Crystal, Space group, Case, Theory, Remark, Result
Y₃PdIn₂Al₃, P6̄2m, "(101̄0) slab, 18.5 Å thin film", GGA-PBEsol, -, mean density of states in a window of roughly ±0.2 eV centred on EF 0.529 states/eV per atom
HfPdNiAl, P6₃mc, "(101̄0) slab, 10.8 Å thin film", HSE06, -, mean density of states in a window of roughly ±0.2 eV centred on EF 0.358 states/eV per atom
indium bismuthide, P4/nmm, "(100) slab, 7.3 Å thin film", LDA, doubtful, mean density of states in a window of roughly ±0.2 eV centred on EF 0.550 states/eV per atom
Pt₂AgGa₂, P4/mbm, -, r²SCAN, -, mean density of states in a window of roughly ±0.2 eV centred on EF 0.205 states/eV per atom
TiAl₃N₄, I4/mmm, "(100) slab, 4.1 Å thin film", HSE03, -, mean density of states in a window of roughly ±0.2 eV centred on EF 0.262 states/eV per atom
Ni₃GeSe₄, I4̄2m, "(100) slab, 10.7 Å thin film", vdW-DF-cx, -, mean density of states in a window of roughly ±0.2 eV centred on EF 0.729 states/eV per atom
NbRhAl₂, -, "(110) surface slab, ca. 8 Å thick, in the ordered crystal's own setting", r²SCAN, -, mean density of states in a window of roughly ±0.2 eV centred on EF 0.601 states/eV per atom
Hf₂CrN₃, Immm, "(010) slab, 8.9 Å thin film", r²SCAN, -, mean density of states in a window of roughly ±0.2 eV centred on EF 0.203 states/eV per atom; spin polarization ratio near the Fermi energy -28.79 %; largest local magnetic moment (spin contribution) 3.178 μB
Pt₂AuAg₈, C2/m, "(001) slab, 6.1 Å thin film", HSE06, -, mean density of states in a window of roughly ±0.2 eV centred on EF 0.244 states/eV per atom
BaIr₄Ge₆, I4̄2m, "(001) slab, 13.4 Å thin film", r²SCAN, -, mean density of states in a window of roughly ±0.2 eV centred on EF 0.357 states/eV per atom
RhNi4Al5, P4/mmm, "(110) surface, 4.1 Å film", GGA-PBEsol, -, mean density of states in a window of roughly ±0.2 eV centred on EF 0.694 states/eV per atom
AgSn2Sb, R-3m, "(11-20) surface, 6.3 Å film", HSE06, doubtful, mean density of states in a window of roughly ±0.2 eV centred on EF 0.439 states/eV per atom